Calculated properties

Ti4Nb3 (I4/mmm), (101) surface, 9.7 Å film by DFT-HSE06 (remark: doubtful: it includes the strain energy of another functional's geometry) -> γ<sub>surf</sub> 2.0 J/m2
alpha-yttrium dicarbide, Cl at the C position (Cl<sub>C</sub>), 1 of 16 replaced by r²SCAN+SOC -> density of states within about 0.4 eV of the Fermi energy 0.240 states/eV per atom
monoclinic CdSn<sub>5</sub>Te<sub>6</sub> (#12) by DFT-r2SCAN -> unit cell dimension a 7.735 angstrom, length of lattice vector b 13.41 angstrom, c-axis lattice parameter 7.743 angstrom
monoclinic EuGa (#12) by BEEF-vdW -> density of states within about 0.2 eV of the Fermi energy 0.967 states/eV per atom, degree of spin polarisation around E<sub>F</sub> 47.39 %, largest atomic spin magnetic moment 6.611 μB
HfNi4Si2 (P42/mnm), neutral Ni vacancy, 28-atom cell by DFT-r2SCAN -> average outward breathing displacement of the defect's nearest neighbours -0.037 angstrom, largest displacement of a host atom 0.081 angstrom
L11 PdAg (#166), neutral Ag on the Pd site (Ag<sub>Pd</sub>), 32 atoms per supercell by SG4 -> density of states within about 0.4 eV of the Fermi energy 0.489 states/eV per atom
tetragonal VCoPtPd (#119), (1 0 0) facet, t<sub>film</sub> = 7.5 Å by PBEsol+DMFT -> largest long-lived d-shell local moment in the paramagnetic state 1.186 μB, largest instantaneous d-shell magnetic moment 2.268 μB, quasiparticle mass renormalisation 1.945
tetragonal HfTaV<sub>2</sub>Ge<sub>2</sub> (#99), neutral vacant Ta site (Va<sub>Ta</sub>), 24 atoms per supercell by DFT (LDA) -> density of states within about 0.4 eV of the Fermi energy 0.573 states/eV per atom
orthorhombic KZrF<sub>5</sub> (#71), (0 0 1) facet, t<sub>film</sub> = 13.7 Å by DFT-r2SCAN -> valence band maximum below the vacuum level 9.8 eV
monoclinic Y<sub>3</sub>CoTe (#11), (1 1 0) facet, t<sub>film</sub> = 10.4 Å by DFT-r2SCAN -> work function φ 3.1 eV
ScHf4N4 (I4/m), (001) surface, 4.5 Å film by PET-OMat-S (machine-learned potential) -> γ<sub>surf</sub> 1.4 J/m2
Hf2Zr2N3 (Cm), C substituting for N (site 3 of 6), 1 in 18 by DFT-HSE06 -> energy of substitution 1.6 eV
hexagonal Zr<sub>2</sub>Ga (#194), (10-10) facet, t<sub>film</sub> = 16.7 Å by r²SCAN+D3(BJ) -> γ<sub>surf</sub> 2.3 J/m2
tetragonal Lu<sub>4</sub>HfN<sub>4</sub> (#87) by DFT-r2SCAN -> D<sub>calc</sub> 11.90 g/cm³, avg. NN distance r<sub>NN</sub> 2.253 angstrom, unit cell dimension a 7.398 angstrom, c-axis lattice parameter 4.762 angstrom, avg. distance from Lu to its 5 NNs 2.363 angstrom
tetragonal Ti<sub>2</sub>NbAl<sub>5</sub> (#139), (1 0 0) facet, t<sub>film</sub> = 9.8 Å by DFT-HSE06 (remark: doubtful: it includes the strain energy of another functional's geometry) -> γ<sub>surf</sub> 1.8 J/m2
orthorhombic Mn<sub>3</sub>AlB<sub>4</sub> (#47) by PBEsol+DMFT -> largest long-lived d-shell local moment in the paramagnetic state 1.365 μB, largest instantaneous d-shell magnetic moment 2.208 μB
orthorhombic PtSiS (#29), (1 0 0) facet, t<sub>film</sub> = 5.8 Å by DFT-HSE06 (remark: doubtful) -> calculated lowest direct band-gap energy E<sub>dir</sub> 2.548 eV
orthorhombic Cu<sub>4</sub>Zn<sub>2</sub>SiGeS<sub>8</sub> (#38) by DFT-PBEsol -> mean atomic volume 18 Å³/atom
Ni3Sn (P63/mmc), (10-10) surface, 9.1 Å film by HSE03 -> density of states within about 0.2 eV of the Fermi energy 0.550 states/eV per atom
rhombohedral Mg<sub>2</sub>Cd<sub>3</sub>Se<sub>3</sub>Te<sub>2</sub> (#160) by DFT-r2SCAN -> mean atomic volume 30 Å³/atom
hexagonal TaMoN<sub>2</sub> (#187), (11-20) facet, t<sub>film</sub> = 7.2 Å by r²SCAN+SOC -> work function φ 3.8 eV
tetragonal In<sub>4</sub>GaP<sub>4</sub>As (#119), neutral As on the In site (As<sub>In</sub>) (next to 4 P), 30-atom cell, μ<sub>i</sub> = μ<sub>i</sub>(pure element) by DFT (LDA) (remark: doubtful: it includes the strain energy of another functional's geometry) -> formation energy E<sub>f</sub> 1.9 eV
tetragonal Mg<sub>2</sub>LaSnGe (#107) by DFT-r2SCAN -> lowest optical phonon frequency at Γ (imaginary shown as negative) 76.83 cm-1
tetragonal Co<sub>2</sub>AgCu (#139), (1 0 0) facet, t<sub>film</sub> = 8.9 Å by DFT (LDA) -> work function φ 4.9 eV
rhombohedral V<sub>3</sub>InO<sub>6</sub> (#146) by MACE-MPA-0 (machine-learned potential) -> mean atomic volume 11 Å³/atom
monoclinic ordered Mg<sub>0.5</sub>Zn<sub>0.5</sub>Se (#8), neutral vacant Zn site (Va<sub>Zn</sub>) (site 3 of 3), 24 atoms per supercell by DFT-r2SCAN -> net μ<sub>spin</sub> per cell 2 μB, largest atomic spin magnetic moment 0.342 μB
Sr2CoWO6 (I4/m) by DFT-r2SCAN (remark: not the ground state) -> magnetic moment per atom 0.3 μ_B/atom
LaIrAl, (010) thin film, film thickness ~8 Å, plane indexed on the ordered lattice, Sb replacing the outermost Al atoms by DFT-PBEsol -> avg. NN distance r<sub>NN</sub> 2.677 angstrom, distance between the outermost atomic planes 6.909 angstrom, substituent–host NN distance in the slab 2.639 angstrom
Au3Cu4InSn8 (P3m1) by DFT-r2SCAN -> density of states within about 0.4 eV of the Fermi energy 0.379 states/eV per atom
monoclinic Na<sub>2</sub>ZrSe<sub>3</sub> (#12), (0 1 0) facet, t<sub>film</sub> = 6.0 Å by DFT-r2SCAN -> valence band maximum below the vacuum level 5.7 eV
cubic lutetium trifluoride (#221), Cl at the F position (Cl<sub>F</sub>), 1 of 24 replaced by optB88-vdW -> calculated largest spacing between adjacent energy levels near the Fermi level 5.701 eV, calculated occupied-unoccupied gap 5.701 eV
Mg3CdZn4O8 (C2) by r²SCAN+D3(BJ)-ATM -> static relative permittivity 7